Compound	Space group	Method	Optical reflectivity R at 450 nm [%]	Optical reflectivity R at 550 nm [%]	Optical reflectivity R at 633 nm [%]	Optical reflectivity R at 650 nm [%]
Sr₄Sn₅Ge₂ (strontium tin germanide)	P2/m, no. 10	DFT (r2SCAN)	48	46	47	48
Ca₄MgGa₃ intermetallic	P4/mmm, no. 123	DFT (r2SCAN)	63	57	57	58